formula & symmetry & case & method & remark & result \\
\hline
AlIn5P3As3 & Cm & - & PET-OMat-S (machine-learned potential) & - & longitudinal wave velocity of the polycrystalline aggregate 4.494 km s⁻¹; transverse elastic wave velocity in the polycrystal 2.506 km s⁻¹; θ_D from the mean sound velocity 277.1 K \\
tantalum tungsten sulfide TaW3S8 & Pmm2, no. 25 & neutral sulfur monovacancy (site 4 of 4), calculated in a cell of 24 atoms & r²SCAN+D3(BJ) & - & density of states within about 0.4 eV of the Fermi energy 0.135 states/eV per atom \\
barium calcium fluoride BaCaF4 & R-3m, no. 166 & (11-20) facet, thickness t = 6.2 Å & PBE0@PBE & - & EA 0.49 eV \\
Al2BAs3 & P3m1, no. 156 & neutral arsenic-on-aluminum antisite defect (site 1 of 2), 24-atom supercell, referenced to the pure elements & revPBE & doubtful: it includes the strain energy of another functional's geometry & E_form 2.22 eV \\
In3Al2As4Sb & Cm, no. 8 & neutral indium monovacancy (site 2 of 3), calculated in a cell of 30 atoms & GGA-PBEsol & - & average outward breathing displacement of the defect's nearest neighbours -0.432 Å; maximum displacement of a host atom from its unrelaxed position 0.490 Å \\
Al4TeSeS2 & - & neutral tellurium monovacancy in a sheet, calculated in a cell of 32 atoms & HSE06@PBE & - & calculated largest energy gap near the Fermi level 1.864 eV; calculated energy separation between the highest filled and lowest empty states 1.864 eV \\
InBNP(11-20) surface & P3m1, no. 156 & thickness t = 10.1 Å & HSE03 & - & calculated electronic band gap 0.80 eV \\
niobium iridium germanide NbIrGe & Pnma, no. 62 & (010) facet, thickness t = 7.8 Å & PET-OMat-S (machine-learned potential) & - & surface energy γ 2.07 J/m2 \\
barium sodium sulfide BaNa2S2 & P-3m1, no. 164 & neutral sulfur monovacancy, 30-atom supercell, referenced to the pure elements & GGA-PBEsol & - & E_form 4.32 eV \\
lithium tantalum niobium oxide Li2TaNbO6 & R-3, no. 148 & - & SevenNet-0 (machine-learned potential) & - & single-crystal elastic constant C44 93.68 GPa; ν (Hill average) 0.235; longitudinal wave velocity of the polycrystalline aggregate 6.361 km s⁻¹; transverse elastic wave velocity in the polycrystal 3.744 km s⁻¹; θ_D from the mean sound velocity 555.4 K \\
TeSe2 & P43212, no. 96 & neutral selenium-on-tellurium antisite defect, 24-atom supercell, Se-rich conditions & GGA-PBE & - & E_form 0.64 eV \\
hafnium zirconium titanium oxide HfZr2TiO8 & Pm, no. 6 & - & GGA-PBE & - & cell length a 5.414 Å; lattice parameter b 3.464 Å; c 7.621 Å \\
PbGeSi4 & P3m1, no. 156 & - & GGA-PBE & - & cell length a 4.068 Å; c 10.06 Å; mass density 4.515 g cm⁻³; ⟨d_NN⟩ 2.418 Å; shortest interatomic distance d_min 2.350 Å \\
Ca2NI(11-20) surface & R-3m, no. 166 & thickness t = 7.5 Å & GGA-PBEsol & - & EA 2.10 eV \\
Be-Ti compound BeTi & R-3m, no. 166 & - & GGA-PBEsol & - & average volume per atom 12.3 Å³ per atom \\
indium gallium aluminum phosphide InGa2Al3P6 & Cm, no. 8 & neutral phosphorus monovacancy (site 1 of 6), 36-atom supercell, referenced to the pure elements & GGA-PBEsol & - & E_form 2.67 eV \\